RhBa4O6 [I4/mmm, tetragonal], neutral oxygen vacancy defect (next to 1 Rh), 33-atom cell by r2SCAN => electronic density of states near the Fermi level (within about 0.4 eV) 0.242 states/eV per atom
CsTe [Pbam, orthorhombic], phosphorus-for-tellurium substitution, 1 in 16 by PET-OMat-S+D3(BJ) (machine-learned potential) => substitutional energy 1.82 eV
Y2CaTe3 [P-3m1, trigonal], neutral native yttrium interstitial, 24-atom cell, from the pure elements by MS0 (remark: doubtful: it includes the strain energy of another functional's geometry) => formation energy E_f 4.67 eV
ordered TiBr0.5I2.5 [Amm2, orthorhombic], tellurium-for-iodine substitution (site 3 of 3), 1 in 20 by r2SCAN+D3(BJ) (remark: doubtful) => total magnetization of the cell 5 μB